* O₆SiTi₂ (space group C2, No. 5): r²SCAN mixing energy relative to SiO₂ and TiO₂ in the P3221 structure 6.989 meV per atom